First-principles data

Ge(110) with a full top-site H termination (one H per top Ge atom) after adsorbing 0.7 HCl per nm² (A = 1.36 nm² per surface cell) was studied in HSE06//r2SCAN+rVV10 (remark: a rebuilt layer, which a real surface needn't reach; r2SCAN+rVV10 missed its lab check on level shifts), where its shift of the vacuum level from the unmodified surface (against the potential deep in the slab) equals 0.26 eV.
Within r2SCAN+rVV10, fluorinated HfO₂(-111) (monoclinic, rearranged, with F) + 4.6 adsorbed HF per nm² (A = 1.31 nm² per surface cell) (remark: a rebuilt layer, which a real surface needn't reach) is found to have a shift of the vacuum level from the unmodified surface (against the potential deep in the slab) of -1.09 eV.
Within r2SCAN+rVV10, α-quartz SiO2(10-10) with 7.6 vicinal silanols per nm², after adsorbing 4.6 HCl per nm² (1.31 nm² cell) is found to have a shift of the vacuum level from the unmodified surface (against the potential deep in the slab) of 0.31 eV.
Within r2SCAN+rVV10, F-covered AlN(10-10) at a coverage of 6.5 F atoms/nm², starting from the clean surface (A = 0.93 nm² per surface cell) (remark: a rebuilt layer, which a real surface needn't reach) is found to have a shift of the vacuum level from the unmodified surface (against the potential deep in the slab) of 1.68 eV.
Within RPBE//r2SCAN+rVV10, Cl-adsorbed Si(111) (θ = 1.3 Cl/nm², clean starting surface: 2×2 with adatoms and rest atoms) (A = 1.53 nm² per surface cell) (remark: r2SCAN+rVV10 missed its lab check on level shifts) is found to have a shift of the vacuum level from the unmodified surface (against the potential deep in the slab) of 0.18 eV.
Within HSE06//r2SCAN+rVV10, a fluorinated bixbyite Y₂O₃(111) slab with 3.1 F_bridge per nm² plus 4.1 adsorbed HF per nm² (A = 1.94 nm² per surface cell) (remark: a rebuilt layer, which a real surface needn't reach) is found to have a shift of the vacuum level from the unmodified surface (against the potential deep in the slab) of -1.00 eV.
GeO₂(110) (rutile, initially clean) following 1:2 O-to-Cl exchange of 3.7 O/nm² (A = 1.07 nm² per surface cell) was studied in RPBE//r2SCAN+rVV10 (remark: sensitive to the slab's thickness), where its shift of the vacuum level from the unmodified surface (against the potential deep in the slab) equals 0.08 eV.
m-ZrO₂(001) with 7.5 bridging OH nm⁻², after Cl substitution of 5.6 OH nm⁻² (A = 1.07 nm² per surface cell) was studied in RPBE//r2SCAN+rVV10, where its shift of the vacuum level from the unmodified surface (against the potential deep in the slab) equals 0.99 eV.
GaN(10-10) with one NH₂ on each top Ga and one H on each top N, after 4.1 NH₂ per nm² are replaced by Cl (A = 0.99 nm² per surface cell) was studied in RPBE//r2SCAN+rVV10, where its shift of the vacuum level from the unmodified surface (against the potential deep in the slab) equals 0.75 eV.
Within RPBE//r2SCAN+rVV10, Si0.5Ge0.5(100)-(2×1), with one H on each dimer atom, after adsorbing 2.4 HCl per nm² (1.23 nm² cell) (remark: a rebuilt layer, which a real surface needn't reach; one random arrangement of the alloy; r2SCAN+rVV10 missed its lab check on level shifts) is found to have a shift of the vacuum level from the unmodified surface (against the potential deep in the slab) of 0.32 eV.
a rearranged form of fluorinated α-Al2O3(1-102), with terminal F and bridging F, after adsorbing 6.6 HF per nm² (A = 1.22 nm² per surface cell) was studied in r2SCAN+rVV10 (remark: a rebuilt layer, which a real surface needn't reach), where its shift of the vacuum level from the unmodified surface (against the potential deep in the slab) equals -0.49 eV.
4H-SiC(11-20), originally bare, with an adsorbed HCl density of 11.2 nm⁻² (A = 1.07 nm² per surface cell) was studied in RPBE//r2SCAN+rVV10 (remark: a rebuilt layer, which a real surface needn't reach; r2SCAN+rVV10 missed its lab check on level shifts), where its shift of the vacuum level from the unmodified surface (against the potential deep in the slab) equals 0.85 eV.
Within rev-vdW-DF2//r2SCAN+rVV10, a rearranged surface-fluorinated wz-ZnO(10-10) slab bearing F, with a further 2 F substituted for each of 3.0 O atoms per nm² (A = 1.34 nm² per surface cell) (remark: a rebuilt layer, which a real surface needn't reach) is found to have a shift of the vacuum level from the unmodified surface (against the potential deep in the slab) of 0.40 eV.
β-Si3N4(0001) with 6.0 NH2 and 6.0 NH per nm², after adsorbing 5.3 HF per nm² (1.50 nm² cell) was studied in RPBE//r2SCAN+rVV10, where its shift of the vacuum level from the unmodified surface (against the potential deep in the slab) equals 0.43 eV.
the surface formed by adsorbing HBr on bare GaAs(110) at an areal density of 2.2 nm⁻² (A = 1.35 nm² per surface cell) was studied in rev-vdW-DF2//r2SCAN+rVV10 (remark: r2SCAN+rVV10 missed its lab check on level shifts), where its shift of the vacuum level from the unmodified surface (against the potential deep in the slab) equals 0.62 eV.
Within HSE06//r2SCAN+rVV10, initially bare hexagonal La₂O₃(0001) after adsorption of 0.8 HF per nm² (A = 1.20 nm² per surface cell) (remark: a rebuilt layer, which a real surface needn't reach) is found to have a shift of the vacuum level from the unmodified surface (against the potential deep in the slab) of -0.02 eV.
initially bare diamond(100), with symmetric dimers (2×1), after adsorbing 7.9 HCl per nm² (A = 1.01 nm² per surface cell) was studied in HSE06//r2SCAN+rVV10 (remark: r2SCAN+rVV10 missed its lab check on level shifts; r2SCAN+rVV10's magnetism here may be an artefact), where its shift of the vacuum level from the unmodified surface (against the potential deep in the slab) equals -0.43 eV.
initially bare tetragonal SrTiO3(001), SrO-ended, after replacing 9.9 O per nm² by S (1.21 nm² cell) was studied in HSE06//r2SCAN+rVV10 (remark: the slab may be too thin; this coverage is unstable against its neighbours, or a lower structure was missed), where its shift of the vacuum level from the unmodified surface (against the potential deep in the slab) equals 3.36 eV.
amorphous Si2N2O with 1.7 NH2, 3.4 OH and 3.4 NH per nm², after adsorbing 5.1 HF per nm² (1.18 nm² cell) was studied in HSE06//r2SCAN+rVV10 (remark: a rebuilt layer, which a real surface needn't reach; one patch of a glass that a learned potential made; the starting surface has a lower form), where its shift of the vacuum level from the unmodified surface (against the potential deep in the slab) equals 0.11 eV.
Within rev-vdW-DF2//r2SCAN+rVV10, fluorinated anatase TiO2(101), with 5.2 terminal F and 5.2 bridging F per nm², after adsorbing 0.9 HF per nm² (A = 1.16 nm² per surface cell) is found to have a shift of the vacuum level from the unmodified surface (against the potential deep in the slab) of -0.04 eV.
S-substituted monoclinic WO₃(001) (3.7 O/nm² replaced, initially bare surface) (A = 1.08 nm² per surface cell) was studied in RPBE//r2SCAN+rVV10, where its shift of the vacuum level from the unmodified surface (against the potential deep in the slab) equals -0.67 eV.